When Co2Si-type Sr2Ge is calculated with Boltzmann equation in r²SCAN, the r2SCAN BTE coherent share of κ_lat at room temperature is 16.00 %, the anisotropy factor κ_lat(max)/κ_lat(min) at room temperature from the BTE with the r2SCAN meta-GGA is 1.08, the lowest directional κL at room temperature (r2SCAN) is 1.17 W/m-K, the mean fractional phonon linewidth at room temperature from r²SCAN Boltzmann transport calculations is 2.60 % and the direction-averaged lattice contribution to the thermal conductivity at room temperature from Boltzmann transport theory at the r2SCAN level is 1.22 W/m-K.
When trigonal ordered Ge0.25Si0.75O2 (space group P3_221, #154) is calculated with Boltzmann equation in r²SCAN, the r2SCAN BTE coherent share of κ_lat at room temperature is 13.00 %, the anisotropy factor κ_lat(max)/κ_lat(min) at room temperature from the BTE with the r2SCAN meta-GGA is 2.34, the lattice thermal conductivity along the least conductive direction at room temperature (BTE, r2SCAN) is 3.38 W/m-K, the average frequency-normalised phonon broadening at room temperature at the r2SCAN level is 1.7 % and the r²SCAN-calculated mean κph at room temperature is 4.89 W/m-K.
We ran Boltzmann equation in r²SCAN on beta-Ge3N4 (space group P63/m) and found that its r2SCAN BTE coherent share of κ_lat at room temperature is 0.29 %, its anisotropy factor κ_lat(max)/κ_lat(min) at room temperature from the BTE with the r2SCAN meta-GGA is 2.69, its lowest directional κL at room temperature (r2SCAN) is 39.0 W/m-K, its mean fractional phonon linewidth at room temperature from r²SCAN Boltzmann transport calculations is 0.22 % and its direction-averaged lattice contribution to the thermal conductivity at room temperature from Boltzmann transport theory at the r2SCAN level is 60.90 W/m-K.
We ran Boltzmann equation in r²SCAN on Mg2ZnO3 (space group P-3m1) and found that its r2SCAN BTE coherent share of κ_lat at room temperature is 3.96 %, its anisotropy factor κ_lat(max)/κ_lat(min) at room temperature from the BTE with the r2SCAN meta-GGA is 1.59, its lowest directional κL at room temperature (r2SCAN) is 9.00 W/m-K, its mean fractional phonon linewidth at room temperature from r²SCAN Boltzmann transport calculations is 1.92 % and its direction-averaged lattice contribution to the thermal conductivity at room temperature from Boltzmann transport theory at the r2SCAN level is 12.54 W/m-K.
We ran Boltzmann equation in r²SCAN on wolframite-type ScNbO4 and found that its r2SCAN BTE coherent share of κ_lat at room temperature is 6.06 %, its anisotropy factor κ_lat(max)/κ_lat(min) at room temperature from the BTE with the r2SCAN meta-GGA is 1.83, its lowest directional κL at room temperature (r2SCAN) is 5.69 W/m-K, its mean fractional phonon linewidth at room temperature from r²SCAN Boltzmann transport calculations is 1.87 % and its direction-averaged lattice contribution to the thermal conductivity at room temperature from Boltzmann transport theory at the r2SCAN level is 8.31 W/m-K.
We ran Boltzmann equation in r²SCAN on monoclinic CuMgInTe3 (space group Cm, #8) and found that its r2SCAN BTE coherent share of κ_lat at room temperature is 0.66 %, its anisotropy factor κ_lat(max)/κ_lat(min) at room temperature from the BTE with the r2SCAN meta-GGA is 1.38, its lattice thermal conductivity along the least conductive direction at room temperature (BTE, r2SCAN) is 5.34 W/m-K, its average frequency-normalised phonon broadening at room temperature at the r2SCAN level is 1.5 % and its direction-averaged lattice contribution to the thermal conductivity at room temperature from Boltzmann transport theory at the r2SCAN level is 6.17 W/m-K.
When orthorhombic Ca5NbN5 (space group Pbcm, #57) is calculated with Boltzmann equation in r²SCAN, the r2SCAN BTE coherent share of κ_lat at room temperature is 15.24 %, the anisotropy factor κ_lat(max)/κ_lat(min) at room temperature from the BTE with the r2SCAN meta-GGA is 1.42, the lattice thermal conductivity along the least conductive direction at room temperature (BTE, r2SCAN) is 3.70 W/m-K, the average frequency-normalised phonon broadening at room temperature at the r2SCAN level is 1.9 % and the r²SCAN-calculated mean κph at room temperature is 4.33 W/m-K.
When 3C-GaP is calculated with Boltzmann equation in r²SCAN+rVV10, the r2SCAN BTE coherent share of κ_lat at room temperature is 0.41 %, the anisotropy factor κ_lat(max)/κ_lat(min) at room temperature from the BTE with the r2SCAN meta-GGA is 1.00, the lattice thermal conductivity along the least conductive direction at room temperature (BTE, r2SCAN) is 106.37 W/m-K, the mean fractional phonon linewidth at room temperature from r²SCAN Boltzmann transport calculations is 0.52 % and the direction-averaged lattice contribution to the thermal conductivity at room temperature from Boltzmann transport theory at the r2SCAN level is 106.37 W/m-K. In experiments on it, the thermal conductivity is 75.2 W/(m K) (cubic, 298 K).